Formula, Symmetry, Case, Theory, Energy relative to the P3m1 order with 25% unlike pairs [meV/atom]
ordered Cd₀.₅Zn₀.₅S, #156, "ordering with P3m1 symmetry, 38% of pairs unlike", PET-MAD-S 1.6 (machine-learned potential), 1.058